Computed values

r2SCAN shifted to the HSE06 gap run on MgGeAs2 (space group I-42d) finished: computed excess of the optical onset over the energy gap = 0.19 eV, absorption threshold for vertical transitions at α = 10 μm⁻¹ = 2.31 eV, direct optical absorption coefficient α at λ = 589 nm = 4.4 per μm, ideal PCE at 0.5 μm absorber thickness (direct transitions only) = 26.5 %
r2SCAN shifted to the HSE06 gap run on Ge7Si25 (space group P1) finished: computed excess of the optical onset over the energy gap = 1.49 eV, absorption threshold for vertical transitions at α = 10 μm⁻¹ = 3.01 eV, direct optical absorption coefficient α at λ = 589 nm = 0.20 per μm, ideal PCE at 0.5 μm absorber thickness (direct transitions only) = 6.5 %
r2SCAN shifted to the HSE06 gap run on Cr2(CN2)3 (chromium carbodiimide) (space group R-3c) finished: computed excess of the optical onset over the energy gap = 0.07 eV, absorption threshold for vertical transitions at α = 10 μm⁻¹ = 3.07 eV, direct optical absorption coefficient α at λ = 589 nm = 0.00 per μm, ideal PCE at 0.5 μm absorber thickness (direct transitions only) = 3.8 %
r2SCAN+rVV10 shifted to the HSE06 gap run on Ag2CdSnTe4 (space group I-42m) finished: computed excess of the optical onset over the energy gap = 0.04 eV, absorption threshold for vertical transitions at α = 10 μm⁻¹ = 1.53 eV, direct optical absorption coefficient α at λ = 589 nm = 22 per μm, ideal PCE at 0.5 μm absorber thickness (direct transitions only) = 18.0 %
r2SCAN+rVV10 shifted to the HSE06 gap run on AgCdNaSe2 (space group P3m1) finished: computed excess of the optical onset over the energy gap = 0.03 eV, absorption threshold for vertical transitions at α = 10 μm⁻¹ = 2.79 eV, direct optical absorption coefficient α at λ = 589 nm = 3.6 per μm, ideal PCE at 0.5 μm absorber thickness (direct transitions only) = 22.7 %
r2SCAN+U shifted to the HSE06 gap run on CaLaMnMoO6 (space group Pc) finished: computed excess of the optical onset over the energy gap = 0.02 eV, absorption threshold for vertical transitions at α = 10 μm⁻¹ = 2.37 eV, direct optical absorption coefficient α at λ = 589 nm = 6.2 per μm, ideal PCE at 0.5 μm absorber thickness (direct transitions only) = 24.5 %
r2SCAN shifted to the HSE06 gap run on CaLi3N3Re (space group R-3) finished: computed excess of the optical onset over the energy gap = 0.12 eV, absorption threshold for vertical transitions at α = 10 μm⁻¹ = 2.06 eV, direct optical absorption coefficient α at λ = 589 nm = 11 per μm, ideal PCE at 0.5 μm absorber thickness (direct transitions only) = 22.0 %
r2SCAN shifted to the HSE06 gap run on Ag2ErGdS4 (space group Cmm2) (remark: 4f levels left out) finished: computed excess of the optical onset over the energy gap = 0.56 eV, absorption threshold for vertical transitions at α = 10 μm⁻¹ = 3.19 eV, direct optical absorption coefficient α at λ = 589 nm = 0.00 per μm, ideal PCE at 0.5 μm absorber thickness (direct transitions only) = 5.8 %
r2SCAN+rVV10 shifted to the HSE06 gap run on Se6TbTl3Tm2 (space group C2/m) (remark: 4f levels left out) finished: computed excess of the optical onset over the energy gap = 1.30 eV, absorption threshold for vertical transitions at α = 10 μm⁻¹ = 3.40 eV, direct optical absorption coefficient α at λ = 589 nm = 0.00 per μm, ideal PCE at 0.5 μm absorber thickness (direct transitions only) = 3.2 %
r2SCAN+rVV10 shifted to the HSE06 gap run on K2TbPuTe4 (space group P2/m) (remark: 4f levels left out) finished: computed excess of the optical onset over the energy gap = 0.13 eV, absorption threshold for vertical transitions at α = 10 μm⁻¹ = 2.73 eV, direct optical absorption coefficient α at λ = 589 nm = 1.5 per μm, ideal PCE at 0.5 μm absorber thickness (direct transitions only) = 19.9 %
r2SCAN shifted to the HSE06 gap run on AlCrSe3 (space group Pnma) finished: computed excess of the optical onset over the energy gap = 0.14 eV, absorption threshold for vertical transitions at α = 10 μm⁻¹ = 2.43 eV, direct optical absorption coefficient α at λ = 589 nm = 1.9 per μm, ideal PCE at 0.5 μm absorber thickness (direct transitions only) = 20.2 %
r2SCAN+rVV10 shifted to the HSE06 gap run on CuCrP2Se6 (copper chromium selenophosphate) (space group C2) finished: computed excess of the optical onset over the energy gap = 0.21 eV, absorption threshold for vertical transitions at α = 10 μm⁻¹ = 1.72 eV, direct optical absorption coefficient α at λ = 589 nm = 44 per μm, ideal PCE at 0.5 μm absorber thickness (direct transitions only) = 25.6 %